Computed values

hybrid DFT (HSE06) gives oxygen vacancy near the HfO$_{2}$/GaN(0001) interface (interface 2 between GaN (N face, (000-1)) and amorphous HfO$_{2}$, 4.7 Å into the HfO$_{2}$, 3 Hf nearest neighbours) (remark: one site in one model) a spin-only total magnetic moment of the supercell, charge state +2 of 0.00 Bohr magnetons and a shortest Hf-Hf distance across the vacancy in charge state +2 of 3.85 Å. hybrid DFT (HSE06) gives an O vacancy with added 2 H near the interface of Al2O3 on Ga-terminated GaAs(001) (0.1 Å into the amorphous Al2O3 from interface 1, the upper cation-terminated (001) face of GaAs against Al2O3) (remark: one site in one model; the passivant doesn't stay bonded at the defect) a spin-only total magnetic moment of the supercell, charge state +4 of 0.00 Bohr magnetons. hybrid DFT (HSE06) predicts that oxygen vacancy near the Al$_{2}$O$_{3}$/Ge(001) interface (0.6 Å into amorphous Al$_{2}$O$_{3}$ from interface 2 = lower (001) Ge face against Al$_{2}$O$_{3}$, 1 Al + 2 Ge coordinated site) (remark: one site in one model) has a spin-only total magnetic moment of the supercell, charge state -1 of 1 Bohr magnetons, a closest Ge···Al approach across the vacancy at charge state -1 of 2.91 Å and a largest atomic Hirshfeld spin population, on Ge, charge state -1 of 0.22 Bohr magnetons. hybrid DFT (HSE06) predicts that In vacancy with added H near the amorphous HfO$_{2}$/amorphous In$_{2}$O$_{3}$ interface (0.8 Å into the a-In$_{2}$O$_{3}$ from interface 1) (remark: one site in one model) has a spin-only total magnetic moment of the supercell, charge state +1 of 1 Bohr magnetons, a d$_{min}$ of the H atom (bond to O, q = +1) of 0.990 Å, an intrinsic atomic orbital (IAO) partial charge of H in charge state +1 of 0.39 e and a largest atomic Hirshfeld spin population, on O, charge state +1 of 0.49 Bohr magnetons. rev-vdW-DF2 on r2SCAN+rVV10 geometries predicts that one H2 molecule on free-standing graphene with a four-atom hole (one C and its three neighbours) (physically adsorbed) has a net spin magnetisation of 0.00 Bohr magnetons. RPBE-D3(0) on r2SCAN+rVV10 geometries predicts that one O$_{2}$ molecule on free-standing pristine monolayer InSe (physically adsorbed) (remark: the molecule can also react with the sheet) has a net spin magnetisation of 2 Bohr magnetons. hybrid DFT (HSE06) predicts that V_C near the Al$_{2}$O$_{3}$/4H-SiC(0001) interface (1.4 Å deep in 4H-SiC from interface 1, Al$_{2}$O$_{3}$ on the (0001) Si face, 4-fold Si-coordinated site) (remark: one site in one model) has a spin-only total magnetic moment of the supercell, charge state -1 of 1 Bohr magnetons, a shortest Si-Si distance across the vacancy in charge state -1 of 2.51 Å and a largest atomic Hirshfeld spin population, on Si, charge state -1 of 0.19 Bohr magnetons. hybrid DFT (HSE06) predicts that interstitial H near the Al$_{2}$O$_{3}$/In$_{0.5}$Ga$_{0.5}$As(110) interface (6.0 Å into the amorphous Al2O3 from interface 2, the lower (110) face of In0.5Ga0.5As against Al2O3, bonded to 1 O at charge +1, bonded to 2 Al at charge -1) (remark: one site in one model) has a spin-only total magnetic moment of the supercell, charge state +1 of 0.00 Bohr magnetons, a d$_{min}$ of the H atom (bond to O, q = +1) of 0.983 Å and an intrinsic atomic orbital (IAO) partial charge of H in charge state +1 of 0.39 e. hybrid DFT (HSE06) predicts that interstitial O atom in the vicinity of the a-SiO$_{2}$/a-InGaZnO$_{4}$ interface (1.8 Å deep in the amorphous SiO$_{2}$ measured from interface #1, number of Si bonds 2 for charge +2 e and 2 for charge -2 e) (remark: one site in one model; the defect moves or rebonds away from this site; its depth differs with its charge) has a spin-only total magnetic moment of the supercell, charge state +2 of 0.00 Bohr magnetons, a d$_{min}$ of the O atom (bond to Si, q = +2) of 1.599 Å and an intrinsic atomic orbital (IAO) partial charge of O in charge state +2 of -0.90 e. hybrid DFT (HSE06) gives a complex of hydrogen with silicon-site gold close to where Si$_{4}$O$_{5}$N$_{2}$ meets (001)-oriented Si (3.4 angstroms inside the silicon from interface 1) (remark: one site in one model) a spin-only total magnetic moment of the supercell, charge state -2 of 0.00 Bohr magnetons. HSE06+D3(BJ) predicts that an S vacancy with 2 F atoms added near the interface between amorphous HfO$_{2}$ and monolayer WS$_{2}$ (within 1L WS$_{2}$, 1.5 Å away from interface no. 1) (remark: one site in one model) has a spin-only total magnetic moment of the supercell, charge state -1 of 1 Bohr magnetons and a largest atomic Hirshfeld spin population, on W, charge state -1 of 0.69 Bohr magnetons. hybrid DFT (HSE06) gives Mn on W's site beside O on Se's site in free-standing monolayer 2H-WSe2 (remark: the spin is unsure; may be a broken-symmetry spin state; such sites, shapes and spins missed their lab check) a total spin magnetization for charge state +1 of 0.0 Bohr magnetons. hybrid DFT (HSE06) predicts that a regular Si atom (as a self-trapping site) near the interface of HfO2/SiO2 on Si(110) (2.4 Å into the amorphous SiO2 from interface 1, the upper (110) face of Si against SiO2, at a site bonded to 4 O) (remark: one site in one model) has a spin-only total magnetic moment of the supercell, charge state 0 of 0.00 Bohr magnetons. hybrid DFT (HSE06) gives an interstitial O atom close to the interface between SiO$_{2}$ and 4H-SiC(11-20) (interface 2, site 7.4 Å inside 4H-SiC, bonding (1C, 2Si) at +2 and 4Si at -2) (remark: one site in one model) a spin-only total magnetic moment of the supercell, charge state 0 of 0.00 Bohr magnetons, a d$_{min}$ of the O atom (bond to C, q = 0) of 1.395 Å and an intrinsic atomic orbital (IAO) partial charge of O in charge state 0 of -0.65 e. hybrid DFT (HSE06) predicts that an O vacancy with added N near the interface of amorphous Al2O3 on amorphous In3GaZn2O8 (0.4 Å into the amorphous Al2O3 from interface 2) (remark: one site in one model) has a spin-only total magnetic moment of the supercell, charge state +5 of 0.00 Bohr magnetons, a d$_{min}$ of the N atom (bond to O, q = +5) of 1.203 Å and an intrinsic atomic orbital (IAO) partial charge of N in charge state +5 of 0.39 e. hybrid DFT (HSE06) gives N_O near the a-Al$_{2}$O$_{3}$/a-InGaZnO$_{4}$ interface (0.4 Å from interface 2 in a-Al$_{2}$O$_{3}$, coordinated by 2 Al and 2 In) (remark: one site in one model) a spin-only total magnetic moment of the supercell, charge state +2 of 1 Bohr magnetons, a d$_{min}$ of the N atom (bond to O, q = +2) of 1.325 Å, an intrinsic atomic orbital (IAO) partial charge of N in charge state +2 of -0.36 e and a largest atomic Hirshfeld spin population, on N, charge state +2 of 0.54 Bohr magnetons.